Q: What does HSE06 give for B on Ga's site next to a vacancy of Ga in wurtzite GaN [P63mc] (charge -1, spin 1, about C1 symmetry, nucleus: N with 3 Ga at 1.92 to 1.93 Å, 3.63 Å from the atom with the most spin)?
A: The isotropic hyperfine parameter A_iso of ¹⁴N is 18.6 MHz, the b(¹⁴N) in A∥ = a + 2b is 19.1 MHz, the ¹⁴N NQCC is 4.07 MHz, the ηQ is 0.02, the net unpaired spin inside the atomic Voronoi polyhedron is 0.840 electrons and the local s-channel spin population (PAW-sphere projection) is 0.024 electrons.

Task: estimate the DD-PBE0 on HSE06 geometries result for Ta on Si's site in β-Si3N4 [P63/m] (charge 0, spin 1/2, about Cs symmetry, nucleus: N with 2 Si at 1.72 Å and 1 Ta at 2.01 Å, 2.01 Å from the atom with the most spin).
Answer: isotropic hyperfine parameter A_iso of ¹⁴N -1.45 MHz, b(¹⁴N) in A∥ = a + 2b 2.13 MHz, ¹⁴N NQCC -1.66 MHz and net unpaired spin inside the atomic Voronoi polyhedron 0.050 electrons